DFT-PBEsol gives B19 TiPd in Pmma a formation energy per atom of -0.57 eV/atom. r²SCAN+D3(BJ) predicts that Sc2O3 in No. 12 has a formation energy per atom of -3.83 eV/atom. Experimentally, Sc2O3 (Ia-3) has a formation enthalpy of -1909.9 kJ/mol (298 K). DFT-PBEsol gives BaCaBiF in No. 129 a formation energy per atom of -2.00 eV/atom. optPBE-vdW predicts that LiTiRuP in No. 216 has a formation energy per atom of -0.66 eV/atom.